Simulation summary

[PET-OMAD-S (machine-learned potential)] W3VSi8 [P2/m]: GH = 161.6 GPa, polycrystalline Young's modulus (Hill) = 384.3 GPa, Poisson's ratio (Voigt–Reuss–Hill average) = 0.189, vL (polycrystal) = 6.965 km s⁻¹, transverse sound velocity vt of the polycrystalline aggregate = 4.313 km s⁻¹, Debye temperature (elastic) = 599.5 K
[MACE-MPA-0 (machine-learned potential)] lanthanum molybdenum germanide (LaMoGe3) [P6_3/mmc]: GH = 51.28 GPa, polycrystalline Young's modulus (Hill) = 133.6 GPa, stiffness matrix element C11 = 191.7 GPa, stiffness matrix element C12 = 69.70 GPa, stiffness matrix element C13 = 79.88 GPa, stiffness matrix element C33 = 175.1 GPa
[MACE-MPA-0 (machine-learned potential)] ruthenium platinum nickel silicide (RuPt2NiSi4) [Pm]: GH = 77.50 GPa, polycrystalline Young's modulus (Hill) = 203.3 GPa
[SevenNet-l3i5+D3(BJ) (machine-learned potential)] indium gallium aluminum antimonide (In3GaAl2Sb6) [Cm]: GH = 14.12 GPa, polycrystalline Young's modulus (Hill) = 38.30 GPa, Poisson's ratio (Voigt–Reuss–Hill average) = 0.356, empirically estimated Vickers hardness = 2.132 GPa, vL (polycrystal) = 3.478 km s⁻¹, transverse sound velocity vt of the polycrystalline aggregate = 1.645 km s⁻¹